Calculated properties

According to optB88-vdW//rev-vdW-DF2, CH3CHCHC adsorbed on Co/Si-terminated CoSi2(110) (remark: the same calculation in rev-vdW-DF2 missed its lab check) has a ΔE_f [CH4(g)/H2(g) reference] of 3.87 eV.
According to LAK ΔSCF on r²SCAN geometries, an N atom (bonded to 6 Ti at 2.09 to 2.24 Å; 2.9 Å from the defect's centre; 4.4 Å into the electrode from the electrode's other outer plane) at O on N's site (4.4 Å into the electrode from the electrode's outer plane) in a stack of TiN(001)/m-HfO2(010)/TiN(001) (+7.5 O/nm²) (remark: atoms' shifts narrowly missed their lab check; one small model of the interface) has a N 1s BE (vs. E_F, calibrated to one measured line) of 396.87 eV and a ΔE_B(N 1s) relative to the electrode-interior average without the defect of -0.13 eV.
According to PBEsol ΔSCF on r²SCAN+rVV10 geometries, a Cl atom (bonded to 3 W of the surface; one of 3 alike) of reacted NbCl5 (split into Cl2Nb (on W) and 3 × Cl (on W)) on adsorbate-free W (110) facet (coverage 0.88 per nm²) (remark: not checked against measurements; other products may be lower) has a ΔE_B(Cl 2p3/2) + Φ(adsorbate-free surface), relative to the average over 5 Cl bonded to Nb in gaseous NbCl5 of -1.38 eV.
At the transition-state theory on rev-vdW-DF2//r²SCAN+rVV10 level, the reaction Ge-H* + Hf(NEtMe)4 → Ge-NEtMe* + HfH(NEtMe)3 (ligand's swap with surface hydrogen) on H-saturated Ge(100)-(2×1) dimer surface, one H per dimer atom (1.28 nm² cell) (remark: not checked against measurements; crowded by its periodic images; the products lie above the transition state) shows a log10 of the rate constant in s⁻¹ from the adsorbed state at 100 °C of 0.6, a log10 of the rate constant in s⁻¹ from the adsorbed state at 200 °C of 3.1, a log10 of the rate constant in s⁻¹ from the adsorbed state at 300 °C of 4.8 and a log10 of the rate constant in s⁻¹ from the adsorbed state at 400 °C of 6.0.
At the harmonic transition-state theory on RPBE//rev-vdW-DF2 level, the reaction O2* → 2 O* on Rh(211) precovered with 1.7 MeCp per nm² (1.78 nm² cell) (remark: the layer rearranges into a lower form than its reference; it may split as it lands; the layer has a lower arrangement that the search missed; counts from the reactant's rearranged layer; the top may be too high, as its layer is in a higher form than the reactant's) shows a log₁₀ of the forward rate constant k_f (s⁻¹) at 200 °C of 10.4, a log₁₀ of the forward rate constant k_f (s⁻¹) at 300 °C of 10.9 and a log₁₀ of the forward rate constant k_f (s⁻¹) at 400 °C of 11.2.
According to DFT-HSE06, a niobium–vacancy defect pair (Nb_Zr–V_Zr) in monoclinic ZrO2 (P21/c) (in its lowest form at each charge) (remark: not checked against measurements) has a formation energy relative to the unstrained crystal at -1.5% hydrostatic volume strain, charge -3, Fermi energy at the valence band edge of 61 meV, a formation energy relative to the unstrained crystal at +1.5% hydrostatic volume strain, charge -3, Fermi energy at the valence band edge of -36 meV, a change in defect formation energy at -2% biaxial strain in the (001) plane for charge state -3, with the Fermi level at the VBM of 369 meV, a change in defect formation energy at +2% biaxial strain in the (001) plane for charge state -3, with the Fermi level at the VBM of -375 meV, a change in defect formation energy at -1% strain under uniaxial stress along [100], charge state -3, Fermi level at the VBM of 130 meV and a change in defect formation energy at +1% strain under uniaxial stress along [100], charge state -3, Fermi level at the VBM of -138 meV.
At the r²SCAN + T-matrix and Boltzmann transport level, a hydrogen-for-selenium substitution in zinc-blende ZnSe (F-43m) (charge +1, H relaxed off the site, no free-carrier scattering, 1e20 defects/cm³) (remark: this method missed its lab check on dopants that give free carriers; the defect's scattering is probably a little low) shows a k_L (T = 300 K, boundary scattering length 20 nm) of 3.03 W/m-K, a k_L (T = 300 K, boundary scattering length 100 nm) of 4.95 W/m-K and a k_L (T = 300 K, boundary scattering length 1000 nm) of 7.40 W/m-K.
According to DD-PBE0 on HSE06 geometries, a chromium-for-titanium substitution in tetragonal SrTiO3 (charge +1, spin 1/2, about C1 symmetry, nucleus: Ti with 6 O at 1.83 to 2.09 Å, 3.94 Å from the atom with the most spin) (remark: some of the distortion may be the host's own) has an atomic spin population (Voronoi partitioning) of 0.001 electrons.
At the rev-vdW-DF2 on r²SCAN+rVV10 geometries level, the reaction Si-H + CH3OH → Si-OCH3 + H2 of one molecule with one Si-H bond in amorphous Si40C44H60 (SiC:H, [H] = 42 at.%) (lowest found in a search over such bonds) (remark: the same calculation in r2SCAN+rVV10 missed its lab check on reaction energies; the glass is a bond-switching model) shows a final-state energy relative to the free reactant molecule and pristine glass (by-product in the gas phase, negative if exoergic) of -0.99 eV.
At the DFT-r2SCAN level, an In atom (neighbours O at 2.06, 2.08, 2.16, 2.22 and 2.27 Å; nearest metal Zn at 2.98 Å) in amorphous In-Ga-Zn oxide (In:Ga:Zn = 1:1:4) (defect-free, quenched sample 6) (remark: not checked against measurements; a learned potential made the glass) shows an In 1s binding energy shift in the initial-state approximation, relative to the In mean in the pristine film of -0.08 eV.
According to a mean-field microkinetic model on rev-vdW-DF2 (worse than guessing on published processes), thermal ALD of CuAl2 on Al-terminated θ-CuAl2(001) from Cu(acac)2, then AlH(CH3)2 (doses: 10 Pa for 2 s then 100 Pa for 10 s, with 5 s purges, acac: acetylacetonate) (remark: this model missed its lab check; the precursor already loosens a ligand as it lands; the model has no sink for the precursor's carbon, so any that stays limits growth; saturation is unsure, as dense layers rebuild the surface; the cycles deposit an excess of the co-reactant's metal, with solid Al2O3 favoured; the co-reactant alone keeps depositing its own metal; not yet steady) has a net Al atom uptake per ALD cycle at 400 °C of 110000 atoms/nm² and a net Cu atom uptake per ALD cycle at 400 °C of 0.015 atoms/nm².
At the HSE06 ΔSCF on r²SCAN+rVV10 geometries level, a Zn atom (bonded to 3 O of the surface) of the adsorbed product of the step O-H* + O-ZnEt* → (O)2Zn* + C2H6 (earlier: ZnEt2 binds at O-H and loses Et as C2H6) on amorphous InGaZnO4 with 6.9 OH per nm² (coverage 0.86 per nm²) (remark: its lab check passed, but had no case like this; one small patch, and a learned potential made the glass; the surface is metastable, as it has a lower form; the product may have lower forms) shows a Zn 2p3/2 core-level shift with respect to the substrate line of 1.48 eV.
According to DFT-r2SCAN, an aluminum–zirconium defect pair (Al_Sc–Zr_Sc) in cubic Sc2O3 (charge -1, on the Sc site with 6 O at 2.12 Å and the Sc site with 6 O at 2.08 to 2.16 Å) has a Bader effective charge of an individual O atom at a distance of 4.2 Å from the defect center of -1.38 e, a Bader effective charge of an individual Sc atom at a distance of 4.6 Å from the defect center of 1.93 e, a Bader effective charge of an individual O atom at a distance of 4.7 Å from the defect center of -1.38 e, a Bader effective charge of an individual Sc atom at a distance of 4.7 Å from the defect center of 2.06 e and a Bader effective charge of an individual Sc atom at a distance of 5.5 Å from the defect center of 2.07 e.
At the DFT-r2SCAN level, polar Pca2₁ Hf0.5Zr0.5O2 containing Er on 6.25% of cation sites together with compensating O-site vacancies on 1.56% of O sites ((001) film at 0% biaxial strain, one quasi-random Hf15Zr15Er2O63 cell, uniform polarization reversal with oxygen crossing the cation planes, through Pbcm) (remark: the same calculation in r2SCAN+rVV10 missed its lab check; real films switch at far lower fields) shows an intrinsic switching field from the maximum slope of the energy path, forward of 18.0 MV/cm and an intrinsic coercive field for backward switching, from the steepest slope of the energy path of 17.4 MV/cm.
At the HSE06 on r²SCAN geometries level, an In atom (bonded to 5 O; to 6 O without the defect; 2.43 Å from the defect) at an O vacancy (charge 0; the missing O was bonded to 2 In, 1 Ga and 1 Zn; nearest metals In at 2.3 Å, In at 2.4 Å, Zn at 2.5 Å, Ga at 3.0 Å and Zn at 3.2 Å) in amorphous oxide with a metal composition of In:Ga:Zn = 2:1:3 (remark: such values missed their lab check, which had only other elements; a learned potential made the glass) shows a nuclear quadrupole interaction constant C_Q(¹¹⁵In) of 314 MHz.
At the rev-vdW-DF2 level, the band of the symmetric C-H stretch of CH3 bonded to Si (one mode per cell) at the reacting site after the step SiMe3(NMe2) → SiMe3* + NMe2* on pristine β-Si3N4(0001) (1.5 nm² cell) (remark: such values missed their lab check in r2SCAN+rVV10; the product may have lower forms) shows a harmonic frequency ω of 2940 1/cm.
According to DFT-r2SCAN, HfO2 (polar orthorhombic, No. 29) doped with Mg and W on 6.25% and 6.25% of the cation sites respectively (stress-free, one quasi-random Hf28Mg2W2O64 cell, single domain, axis 1 the long one and 3 along the polarization as counted from fluorite) (remark: not checked against measurements) has a piezoelectric coefficient e33 of -1.43 C/m², a piezoelectric coefficient e31 of -2.50 C/m², a piezoelectric coefficient e32 of -1.55 C/m², a piezoelectric coefficient e15 of -0.41 C/m² and a piezoelectric coefficient e24 of 0.61 C/m².
At the rev-vdW-DF2 level, SiH2Cl on Si-precovered (8.9 nm⁻²), Si-terminated Mo3Si(110) (1.35 nm² cell) (remark: this method missed its lab check on clean surfaces) shows a formation energy referenced to gas-phase SiH4, HCl and H2 of -1.68 eV and a change in adsorption energy relative to the clean surface (positive = weaker binding) of 0.30 eV.
At the DFT-r2SCAN level, zirconium diffusion by exchange with a vacancy in W2C (P-31m) (on W's site, paired with a vacancy of W) shows a QTAIM charge of Zr in the ground-state configuration of 1.64 e, a Zr magnetic moment in the lowest-energy configuration of 0 μ_B, a relaxation volume in the lowest-energy state of 1.1 Å³ and a shortest Zr–C interatomic distance in the most stable configuration of 2.19 Å.
According to optB86b-vdW on r²SCAN geometries, a beryllium interstitial defect in Nb (Im-3m) (remark: not checked against measurements) has a dissolution energy of Be, referenced to bulk Be of 2.17 eV.
According to PBEsol on r²SCAN geometries, iridium diffusion by exchange with a vacancy in NiAl (Pm-3m) (starting from Ir on Al's site and a vacancy of Al, whose lowest pair has Ir moved to Ni's site) (remark: not checked against measurements; a lower, disordered structure isn't counted) has an impurity–vacancy binding energy (positive if attractive) of 0.35 eV.
According to rev-vdW-DF2, a bilayer of SnSSe (Se-Sn-S from the bottom) on SnSSe (S-Sn-Se from the bottom) sliding from AbC AbC to AbC BcA stacking (sites lettered from the bottom, anions in capitals) (remark: not checked against measurements) has an in-plane lattice constant held at the single-layer value of 3.758 Å.
At the dielectric-dependent range-separated hybrid r²SCAN level, Ta_S in free-standing monolayer 2H-MoS2 (remark: such values missed their lab check) shows a transition level ε(+1/0) measured from the VBM of 1.53 eV, a transition level ε(+1/0) measured down from the CBM of 1.22 eV, an ε(+1/0) − E_vac of -5.13 eV, a transition level ε(0/−1) measured from the VBM of 2.58 eV, a transition level ε(0/−1) measured down from the CBM of 0.18 eV and an ε(0/-1) − E_vac of -4.08 eV.
At the DD-RSH-CAM level, a palladium-for-bismuth substitution in paraguanajuatite (Bi2Se3) (remark: a charge may not be stable; this method missed its lab check) shows a most positive thermodynamically stable charge state of 1 e.